compound  symmetry  system  method  remark  result
Al5GaN6  P3m1, #156  -  HSE06  -  calculated band-gap energy 4.10 eV
Al5As4In2P3  R3m, #160  -  PET-OMAD-S (machine-learned potential)  -  average volume per atom 23.2 Å³ per atom
AlMg2Rh4Si  P4/mmm, #123  -  WC  doubtful: it includes the strain energy of another functional's geometry  ΔH_f -0.82 eV per atom
PF3  Ama2  -  LDA  -  average volume per atom 15.4 Å³ per atom
Cl2F2InRb  P4/mmm, #123  on the lattice of CsInF2Cl2  TM  -  median optical excitation energy 10.00 eV
S2Se4TiZr2  C2/m, #12  -  rev-vdW-DF2  -  average volume per atom 23.5 Å³ per atom
PtRh2Zn3Zr3  P-62m, #189  -  r²SCAN  -  bulk elastic modulus 156 GPa
CsLi2P  R-3m  -  PBEsol  -  CBM effective mass 0.25 mₑ